DFT results

Within PBEsol, the band of the O-H stretch of hydrogen-bonded OH bonded to two Al (2 modes per cell) at the reacting site before the step O-H* + Hf(MeCp)2Me(OMe) → O-Hf(MeCp)2(OMe)* + CH4 on (0001)-oriented α-Al2O3 with a hydroxylated surface (15.3 bridging OH sites/nm²) (1.4 nm² cell) (remark: such values missed their lab check in r2SCAN+rVV10) is found to have an intensity-weighted band centre (harmonic) of 3402 cm^-1.
Within ωB97X-D3(BJ), gaseous ICN (name: cyanogen iodide) is found to have a harmonic wavenumber of normal mode 1 of 4 in order of increasing frequency of 333 cm^-1, a harmonic wavenumber of normal mode 2 of 4 in order of increasing frequency of 333 cm^-1, a harmonic wavenumber of normal mode 3 of 4 in order of increasing frequency of 521 cm^-1 and a harmonic wavenumber of normal mode 4 of 4 in order of increasing frequency of 2347 cm^-1.
The band of the bend of GeH bonded to Ge and two Si (2 modes per cell) at the reacting site after the step Si-H* + MoO2Cl2 → Si-MoO2Cl* + HCl on H:Si0.5Ge0.5(100)-2×1 with both atoms of every dimer singly H-terminated (1.2 nm² cell) was studied in PBEsol (remark: one random arrangement of the alloy; the product may have lower forms), where its intensity-weighted band centre (harmonic) equals 531 cm^-1.
The band of the O-H stretch of hydrogen-bonded OH bonded to two Hf (the higher in wavenumber of 2 such; one mode per cell) on amorphous HfO2 with 6.7 OH/nm² (1.2 nm² cell) was studied in rev-vdW-DF2 (remark: such values missed their lab check in r2SCAN+rVV10; one small patch, and a learned potential made the glass), where its vibrational frequency in the harmonic approximation equals 3332 cm^-1.
The band of the antisymmetric Si-N stretch of NH bonded to two Si (mixed with the bend of NH bonded to two Si; one mode per cell) at the reacting site after the step N-H* + MoF6 → N-MoF5* + HF on β-Si3N4(0001) covered with NH2 (6.0 nm⁻²) and NH (6.0 nm⁻²) (1.5 nm² cell) was studied in PBEsol (remark: such values missed their lab check in r2SCAN+rVV10; the product may have lower forms; less sure, as it couples to atoms that were held), where its vibrational frequency in the harmonic approximation equals 918 cm^-1.
The band of the antisymmetric C-H stretch of CH2 bonded to two C (mixed with the antisymmetric C-H stretch of CH2 bonded to C and Si; one mode per cell) at the reacting site after the step Si-H* + Si(nPr)(OMe)3 → Si-Si(nPr)(OMe)2* + MeOH on Si(100)-(2×1), with one H on each dimer atom (1.2 nm² cell) was studied in r²SCAN+rVV10 (remark: the product may have lower forms), where its vibrational frequency in the harmonic approximation equals 3023 cm^-1, its ν_anh (Morse estimate) equals 2892 cm^-1 and its harmonic wavenumber with deuterium substituted for hydrogen equals 2236 cm^-1.
Within PBEsol, the band of the rock of CH3 bonded to C (mixed with the skeletal bend at N bonded to two C and Hf; skeletal bend at Hf bonded to three N and O; the 3rd highest in wavenumber of 3 such; one mode per cell) at the reacting site before the step O-H* + O-Hf(NEtMe)3* → (O)2Hf(NEtMe)2* + HNEtMe (earlier: Hf(NEtMe)4 binds at O-H and loses NEtMe as HNEtMe) on amorphous SiO2 with 4.1 OH/nm² (1.5 nm² cell) (remark: such values missed their lab check in r2SCAN+rVV10; one small patch, and a learned potential made the glass) is found to have a vibrational frequency in the harmonic approximation of 435 cm^-1.
gaseous NbOF⁺ (doublet, cation of: fluorooxoniobium) was studied in ωB97X-D3(BJ), where its harmonic wavenumber of normal mode 1 of 3 in order of increasing frequency equals 228 cm^-1, its harmonic wavenumber of normal mode 2 of 3 in order of increasing frequency equals 735 cm^-1 and its harmonic wavenumber of normal mode 3 of 3 in order of increasing frequency equals 1139 cm^-1.